Task: estimate the WC result for LiAgPb2S3 (space group Cm).
Answer: calculated lowest direct bandgap 0.971 eV

Task: estimate the RS-DDH result for GaVO4 (space group P2/c) (constrained to the GaTaO4 lattice).
Answer: calculated lowest direct bandgap 2.580 eV and median energy of optical excitations 5.537 eV

Q: What does HSE06+D3 give for AsTe2 (space group C2/m)?
A: The calculated lowest direct bandgap is 0.481 eV.

Task: estimate the LDA result for C15H7Cl2N4O2 (space group P21/c) (1 GPa).
Answer: calculated lowest direct bandgap 0.323 eV

Task: estimate the B3PW91 result for TlC4O2F2 (space group P-1) (uniaxial strain ε = -0.75% along [010]).
Answer: calculated lowest direct bandgap 4.389 eV

Task: estimate the HSE06 result for MgCdSe2 (space group Amm2) (under biaxial strain of +1% in the (100) plane, other dimensions fixed).
Answer: calculated lowest direct bandgap 2.297 eV, median energy of optical excitations 6.681 eV, E_strained − E_unstrained 0.643 meV/atom and avg. in-plane stress (+ = tension) 0.488 GPa

Q: What does HSE06 give for cubic ScPb2TaO6 (space group Fm-3m) (at 6 GPa)?
A: The calculated lowest direct bandgap is 3.664 eV and the hole effective mass mh* harmonically averaged over directions is 0.444 m_0.

Task: estimate the HSE06+D3(BJ) result for Sb2STe2 (space group P2/m).
Answer: calculated lowest direct bandgap 0.541 eV

Q: What does PBEsol give for B2PAs (space group P3m1) ((0001) in-plane biaxial strain of +1.2%)?
A: The calculated lowest direct bandgap is 2.183 eV.

Q: What does HSE06 give for Li3NbO4 (space group I4/mmm)?
A: The calculated lowest direct bandgap is 2.714 eV.

Task: estimate the CAM-B3LYP result for Cd2Sn2PSb3 (space group C2) ((001) in-plane biaxial strain of -1.2%) (remark: doubtful: the gap is so narrow that the bands may be crossed or inverted).
Answer: calculated lowest direct bandgap 0.020 eV

Task: estimate the DD-RSH-CAM result for C22H10Cl4N2 (space group P-1).
Answer: calculated lowest direct bandgap 3.142 eV